DFT results

At the r2SCAN level, the Sc-Pd-Pt-Cu compound ScPdPtCu in I-4m2 shows a nearest neighbours (Pd–Cu) of 2.74 Å, a nearest neighbours (Sc–Pd) of 2.74 Å and a nearest neighbours (Sc–Pt) of 2.74 Å.
At the r2SCAN level, the Ba-Rh-Ag-Sn compound BaRhAgSn2 in I-4m2 shows a formation energy of -0.5 eV/atom.
At the r2SCAN level, the Sr-Ni-Zn compound SrNi3Zn9 in C2/m shows a states at the Fermi level of 0.38 per eV per atom.
At the r2SCAN level, NiCoAs2S2 in P2_1 shows a plasma frequency of 1.62 eV, a rms Fermi velocity of 2.64 ×10⁵ m/s, a resistivity times mean free path of 56.1 ×10⁻¹⁶ Ω m², a lowest plasma frequency of 1.43 eV, a highest plasma frequency of 1.72 eV and a resistivity times mean free path along best axis of 51.0 ×10⁻¹⁶ Ω m².
At the r2SCAN level, the Rh-Pd-Sn compound RhPd3Sn4 in Pm shows a nearest neighbours (Rh–Sn) of 2.62 Å and a nearest neighbours (Pd–Sn) of 2.64 Å.
At the r2SCAN+rVV10 level, C11H12O4 in Cc shows an electrons per atom (filled shells, C 2p) of 2.7, a band centre from the valence band top (filled shells, C 2p) of -5.83 eV, an electrons per atom (filled shells, H 1s) of 0.7, a band centre from the valence band top (filled shells, H 1s) of -6.28 eV, an electrons per atom (filled shells, O 2p) of 4.4 and a band centre from the valence band top (filled shells, O 2p) of -5.23 eV.
At the r2SCAN+rVV10 level, tantalum rhodium selenide (Ta2RhSe6) in C2/m shows a permittivity at 633 nm (ε1) of 11 and a permittivity at 633 nm (ε2) of 6.1.
According to r2SCAN, the Y-Ru-Zn compound Y2Ru2Zn in Immm has a resistivity times mean free path along worst axis of 19.0 ×10⁻¹⁶ Ω m² and a spin polarisation of current of -7 %.